Simulation summary

Calculations on a sheet of CdGeBr4Cl2 with HSEsol (remark: doubtful: it includes the strain energy of another functional's geometry) yield a mixing energy relative to isostructural CdGeBr6 and CdGeCl6 sheets of 2.442 meV/atom.